Calculated properties

When ZnW2Cu12 [C2/m] is calculated with HSE06, the computed band gap is 0.00 eV. We ran HSE06 on the (100) surface of K2NiF4-type SnBa2O4 (slab thickness = 10.4 Å) and found that its computed band gap is 3.35 eV. We ran PBEsol on the (001) surface of Y2GeSb [Cmcm] (4.1 Å film) and found that its computed band gap is 0.21 eV. When the (100) surface of SnNi2Zr2 [P42/mnm] (slab thickness = 10.5 Å) is calculated with PBEsol, the computed band gap is 0.00 eV. When the (11-20) surface of Cu2NiCo [P-6m2] (slab thickness = 3.7 Å) is calculated with PBEsol, the computed band gap is 0.00 eV. When Al2GaIn3P6 [Cm] is calculated with GW (G₀W₀@r2SCAN), the computed band gap is 2.19 eV. We ran r2SCAN on the (11-20) surface of Ge3Si2C [P3m1] (slab thickness = 7.3 Å) (remark: doubtful: the gap is so narrow that the bands may be crossed or inverted) and found that its computed band gap is 0.02 eV. When CrFrSe2 [R3m] is calculated with HSE12s, the computed band gap is 1.51 eV.